Computed values

We ran LDA on TiO$_2$:Ga (rutile, 2 Ga_Ti + 1 V_O in 8 f.u.) ((110) film commensurately strained to a RuO$_2$ substrate, minimum-energy configuration among those examined, P1, ideal rutile axes ordered a ≤ b) (remark: not checked against measurements; for one orientation of the dopants; the film keeps a shear from its dopants' order) and found that its lattice constant a is 4.453 Å, its lattice constant b is 4.463 Å and its lattice constant c is 3.078 Å.
We ran r²SCAN on planar-constrained hexagonal h-Zn$_{0.67}$Mg$_{0.33}$O doped with Sc on 4.17% of cation sites and charge-balanced by 2.08% cation vacancies (0 GPa, Zn$_{29}$Mg$_{16}$Sc$_2$O$_{48}$ quasirandom supercell, single configuration) (remark: not checked against measurements) and found that its lattice constant a is 3.459 Å and its lattice constant c is 4.344 Å.
We ran LDA on sphalerite-structure GaN:(Sr,Ti) with 16.7 at.% Sr and 16.7 at.% Ti relative to all cations (0 GPa, Ga$_{32}$Sr$_8$Ti$_8$N$_{48}$ quasirandom supercell, single configuration) (remark: not checked against measurements) and found that its lattice constant a is 4.627 Å.
When perovskite SrTiO$_3$ with 4 Sr replaced by Ca in a supercell of 8 formula units (one SQS, (111) film clamped to the SrRuO$_3$ lattice, space group P1, pseudocubic axes a ≤ b ≤ c) is calculated with r²SCAN+rVV10 (remark: not checked against measurements), the lattice constant a is 3.869 Å, the lattice constant b is 3.877 Å, the lattice constant c is 3.916 Å and the volume per formula unit is 58.73 Å³.
When a (001) superlattice of anatase TiO2 and SnO2 (5 and 1 cation planes in turn, stress-free, space group I-4m2, the ideal anatase cell's axes a ≤ b) is calculated with r²SCAN+rVV10 (remark: not checked against measurements), the lattice constant a is 3.799 Å, the lattice constant b is 3.799 Å, the lattice constant c is 9.741 Å and the volume per formula unit is 35.14 Å³.
When B1-phase AlN with Ga occupying 16.7% and Y occupying 16.7% of cation sites (0 GPa, Al$_{32}$Ga$_8$Y$_8$N$_{48}$ quasirandom supercell, single configuration) is calculated with r²SCAN (remark: not checked against measurements), the lattice constant a is 4.259 Å.
We ran r²SCAN+rVV10 on B1-phase AlN with Sr occupying 8.33% and Ge occupying 8.33% of cation sites (0 GPa, Al$_{40}$Sr$_4$Ge$_4$N$_{48}$ quasirandom supercell, single configuration) (remark: not checked against measurements) and found that its lattice constant a is 4.179 Å.
When layered hexagonal phase of ZnO with a calcium cation fraction of 41.7%, constrained to stay flat (0 GPa, Zn$_{28}$Ca$_{20}$O$_{48}$ quasirandom supercell, single configuration) is calculated with r²SCAN+rVV10 (remark: not checked against measurements), the lattice constant a is 3.637 Å and the lattice constant c is 4.610 Å.